Calculated properties

At the LC-ωPBE-D3(BJ)/SMD//B3LYP-D4 with no outer waters level, the complexation reaction [MoO2(OH)2(H2O)] + H3PO4 → [MoO2(H2PO4)(OH)(H2O)2] in water (ligand, in any protonation state: phosphate) (remark: not checked against measurements, and ωB97M-V/SMD's mean absolute error on binding constants is 8.1 log units) shows a log Keq at 25 °C of 1.6.
According to DFT-PBEsol, Ti_3 cluster on the clean InP(110) surface (putative global minimum, including any reaction with the surface) (remark: the same calculation in r2SCAN+rVV10 missed its lab check; may include a change of the surface itself; an atom lies within the surface; it reacts with the surface, and a lower structure may well be missing) has an Eb/n relative to isolated adatoms (positive = attractive) of 0.96 eV, an excess energy per atom relative to the bulk metal of -0.09 eV and a binding energy per atom relative to free atoms (positive = bound) of 5.91 eV.